Computed values

- NiVAsO6 (space group Cc, No. 9): DFT (PBE) maximum local spin moment 1.535 μB
- Cs3Mn2O4 (space group Fddd, No. 70): PBE+U maximum local spin moment 4.370 μB